Simulation summary

When Li4TiTcO6 (C2) is calculated with r²SCAN shifted to the HSE06 gap, the refractive index n (λ → ∞) is 2.11, the ion-clamped dielectric constant is 4.46, the index of refraction at 589 nm is 2.18, the birefringence Δn at long wavelengths is 0.146, the optical anisotropy Δn (589 nm) is 0.168 and the Abbe coefficient is 20.

We ran r²SCAN shifted to the HSE06 gap + SOC on Pb3(SeO3)2Cl2 (C2/c, no. 15) and found that its refractive index n (λ → ∞) is 2.12, its ion-clamped dielectric constant is 4.48, its index of refraction at 589 nm is 2.19, its birefringence Δn at long wavelengths is 0.149, its optical anisotropy Δn (589 nm) is 0.167 and its Abbe coefficient is 20.

We ran r²SCAN shifted to the HSE06 gap on LaSi2P6 (Cmc21) and found that its refractive index n (λ → ∞) is 3.26, its ion-clamped dielectric constant is 10.6, its index of refraction at 589 nm is 3.84, its birefringence Δn at long wavelengths is 0.154, its optical anisotropy Δn (589 nm) is 0.227 and its direct optical absorption onset E_onset at 1 μm⁻¹ is 1.55 eV.

We ran r²SCAN+rVV10 shifted to the HSE06 gap on PdPtS4 (C2/m, no. 12) and found that its refractive index n (λ → ∞) is 3.67, its ion-clamped dielectric constant is 13.5, its index of refraction at 589 nm is 4.92, its birefringence Δn at long wavelengths is 0.652, its optical anisotropy Δn (589 nm) is 2.020 and its direct optical absorption onset E_onset at 1 μm⁻¹ is 1.56 eV.